F diffusion along the Σ17 (530)[001] symmetric tilt grain boundary in bcc W | RPBE (remark: the same calculation in r2SCAN missed its lab check) | diffusion barrier of interstitial F along [001]: 0.55 eV | diffusion barrier of interstitial F along [3-50]: 1.61 eV